| crystal | space group | case | functional | remark | maximum binding energy among the configurations examined (attraction positive) [eV] |
|---|---|---|---|---|---|
| aluminum | #225 | Mo_Al-O_i pair, supercell with 108 lattice sites | PBEsol on rescaled r2SCAN geometries | not checked against measurements; may not be converged with the k-mesh | 0.047 |